{"formula": "ordered In2S1.5Se1.5", "sg": "No. 8", "case": "V_In[0] (site 1 of 4), 30-atom cell, μ_i = μ_i(pure element)", "xc": "HSE06 hybrid DFT", "formation energy [eV]": 4.00}
{"formula": "Ti2Si3C5", "sg": "No. 44", "case": "Si_Ti[0], 50-atom cell, μ_i = μ_i(pure element)", "xc": "PET-MAD-S 1.6 (machine-learned potential)", "formation energy [eV]": 0.05}
{"formula": "zirconium phosphide (ZrP)", "sg": "No. 160", "case": "Zr_i[0], supercell of 28 atoms, under phosphorus-rich conditions", "xc": "SG4", "remark": "doubtful: it includes the strain energy of another functional's geometry", "formation energy [eV]": 5.97}
{"formula": "fluorite PuO2", "case": "V_O[0], supercell of 24 atoms, under oxygen-rich conditions", "xc": "HSE06 hybrid DFT", "remark": "doubtful: it includes the strain energy of another functional's geometry", "formation energy [eV]": -0.61}
{"formula": "intermetallic YNi2Al3", "sg": "No. 191", "case": "V_Y[0] (6-fold site), 36-atom cell, μ_i = μ_i(pure element)", "xc": "PET-OMAD-S (machine-learned potential)", "formation energy [eV]": 3.41}
{"formula": "rubidium palladium hydride (Rb2PdH6)", "sg": "No. 225", "case": "Rb_i[0], 36-atom cell, μ_i = μ_i(pure element)", "xc": "MS-B86bl", "remark": "doubtful: it includes the strain energy of another functional's geometry", "formation energy [eV]": 1.19}
{"formula": "intermetallic CoPt2Ni2", "sg": "No. 107", "case": "V_Pt[0] (next to 4 Co, 4 Ni and 4 Pt), 25-atom cell, μ_i = μ_i(pure element)", "xc": "r2SCAN meta-GGA", "formation energy [eV]": 1.76}
{"formula": "ordered Hf0.8Zr0.2S0.2Se1.8", "sg": "No. 156", "case": "Zr_Hf[0] (site 4 of 4), 45-atom cell, μ_i = μ_i(pure element)", "xc": "HSE06+D3(BJ)", "remark": "doubtful: it includes the strain energy of another functional's geometry", "formation energy [eV]": -0.03}
{"formula": "MnPt2Cu5", "sg": "Pbam", "case": "neutral Mn vacancy, 32-atom cell, from the pure elements", "xc": "SevenNet-l3i5 (machine-learned potential)", "formation energy [eV]": 0.94}
{"formula": "SnGe3", "sg": "R-3m", "case": "neutral Ge-on-Sn antisite, 32-atom cell, Ge-rich", "xc": "AM05", "remark": "doubtful: it includes the strain energy of another functional's geometry", "formation energy [eV]": 0.04}
{"formula": "zirconium titanium ruthenium nitride (Zr2TiRuN4)", "sg": "No. 11", "case": "V_Zr[0] (site 2 of 2), 32-atom cell, μ_i = μ_i(pure element)", "xc": "MACE-MPA-0 (machine-learned potential)", "formation energy [eV]": 3.42}
{"formula": "intermetallic V2Al3", "sg": "No. 12", "case": "Al_V[0], supercell of 30 atoms, under vanadium-rich conditions", "xc": "HSE06 hybrid DFT", "remark": "doubtful: it includes the strain energy of another functional's geometry", "formation energy [eV]": 1.47}
{"formula": "H2Ti6O13", "sg": "No. 12", "case": "V_H[0], 42-atom cell, μ_i = μ_i(pure element)", "xc": "HSE06 hybrid DFT", "formation energy [eV]": 3.37}
{"formula": "ordered GaP0.375As0.25Sb0.375", "sg": "No. 156", "case": "Ga_Sb[0] (site 3 of 3), 48-atom cell, μ_i = μ_i(pure element)", "xc": "PET-OMat-S (machine-learned potential)", "formation energy [eV]": 0.62}
{"formula": "Mn2Cr3AlS8", "sg": "R-3m", "case": "neutral Mn-on-Cr antisite, 28-atom cell, from the pure elements", "xc": "HSE06 hybrid DFT", "remark": "doubtful: it includes the strain energy of another functional's geometry", "formation energy [eV]": 1.11}
{"formula": "ordered In0.25Ga0.75P", "sg": "No. 115", "case": "Ga_In[0], 32-atom cell, μ_i = μ_i(pure element)", "xc": "DFT-LDA", "remark": "doubtful: it includes the strain energy of another functional's geometry", "formation energy [eV]": -0.27}
{"formula": "Mo2Al", "sg": "P-3m1", "case": "neutral Al vacancy, 27-atom cell, Al-rich", "xc": "HSE06 hybrid DFT", "remark": "doubtful: it includes the strain energy of another functional's geometry", "formation energy [eV]": 3.16}
{"formula": "Bi2Sb4S2Te7", "sg": "No. 156", "case": "V_S[0] (3-fold site), 45-atom cell, μ_i = μ_i(pure element)", "xc": "r2SCAN+D3(BJ)", "formation energy [eV]": 1.47}
{"formula": "Na2BiSbTe4", "sg": "P2/m", "case": "neutral Sb-on-Bi antisite, 32-atom cell, from the pure elements", "xc": "DFT-LDA", "formation energy [eV]": 0.27}
{"formula": "intermetallic Sc4Ru3Ga", "sg": "No. 166", "case": "Ru_Sc[0] (next to 1 Ga, 7 Ru and 6 Sc), 32-atom cell, μ_i = μ_i(pure element)", "xc": "HSE06 hybrid DFT", "remark": "doubtful: it includes the strain energy of another functional's geometry", "formation energy [eV]": 2.58}
{"formula": "cesium chromium sulfide (CsCr5S8)", "sg": "No. 12", "case": "He_i[0], 28-atom cell, μ_i = μ_i(pure element)", "xc": "SOGGA", "remark": "not the ground state; doubtful: it includes the strain energy of another functional's geometry", "formation energy [eV]": 0.50}
{"formula": "ordered CsMg0.5Cd0.5P", "sg": "No. 115", "case": "F_i[0], 24-atom cell, μ_i = μ_i(pure element)", "xc": "DFT-LDA", "remark": "doubtful: it includes the strain energy of another functional's geometry", "formation energy [eV]": -3.86}
{"formula": "Mo2TiSiC4", "sg": "No. 156", "case": "O_i[0], 32-atom cell, μ_i = μ_i(pure element)", "xc": "r2SCAN+D3(BJ)-ATM", "formation energy [eV]": -1.52}
{"formula": "intermetallic ScZrRu2", "sg": "No. 225", "case": "V_Zr[0], 32-atom cell, μ_i = μ_i(pure element)", "xc": "r2SCAN meta-GGA", "formation energy [eV]": 5.92}
{"formula": "PbSn2Te3", "sg": "Immm", "case": "neutral Pb-on-Sn antisite, 30-atom cell, from the pure elements", "xc": "AM05", "remark": "doubtful: it includes the strain energy of another functional's geometry", "formation energy [eV]": -0.31}
{"formula": "MgPtPdAg", "sg": "Pmmm", "case": "neutral Pt-on-Ag antisite, 32-atom cell, from the pure elements", "xc": "MACE-MPA-0 (machine-learned potential)", "formation energy [eV]": -0.41}
{"formula": "intermetallic ScZrRh6", "sg": "No. 123", "case": "V_Rh[0] (site 2 of 2), 32-atom cell, μ_i = μ_i(pure element)", "xc": "PET-OMat-S (machine-learned potential)", "formation energy [eV]": 1.84}
{"formula": "ordered Hf0.5Ti0.5As0.5P0.5", "sg": "No. 186", "case": "V_As[0], 32-atom cell, μ_i = μ_i(pure element)", "xc": "r2SCAN meta-GGA", "formation energy [eV]": 3.71}
{"formula": "strontium magnesium zinc germanide (SrMgZnGe2)", "sg": "No. 119", "case": "Ge_Zn[0], 25-atom cell, μ_i = μ_i(pure element)", "xc": "r2SCAN+SOC", "remark": "doubtful: it includes the strain energy of another functional's geometry", "formation energy [eV]": 1.03}
{"formula": "huntite-type Al3DyB4O12", "case": "V_O[0] (site 1 of 3), 40-atom cell, μ_i = μ_i(pure element)", "xc": "MACE-MPA-0 (machine-learned potential)", "formation energy [eV]": 6.75}
{"formula": "intermetallic ZrCu4Zn", "sg": "No. 216", "case": "V_Cu[0], 24-atom cell, μ_i = μ_i(pure element)", "xc": "DFT (PBEsol)", "formation energy [eV]": 1.30}
{"formula": "In3Se2S2", "sg": "No. 160", "case": "V_S[0] (site 1 of 2), 28-atom cell, μ_i = μ_i(pure element)", "xc": "r2SCAN+rVV10", "formation energy [eV]": 1.55}